DFT results

Task: estimate the r²SCAN+rVV10 result for Ni$_2$·H$_2$O in Cmm2, #35.
Answer: density 5.57 g/cm³, energy above competing phases 52 meV/atom, cohesive energy 4.06 eV/atom and states at Fermi level 0.46 per eV per atom

Q: What does r²SCAN+rVV10 give for ZnFeAl$_2$Te$_6$ in P1, #1?
A: The volume is 30.3 Å³ per atom.

Task: estimate the DFT (r2SCAN) result for TaCrC in P4/mmm.
Answer: density 11.53 g/cm³, energy above competing phases 53 meV/atom, cohesive energy 6.76 eV/atom and states at Fermi level 0.30 per eV per atom

Task: estimate the hybrid DFT (HSE06) result for Rb$_2$LiSc$_3$S$_6$ in R$\bar{3}$m, #166.
Answer: theoretical least direct gap 3.55 eV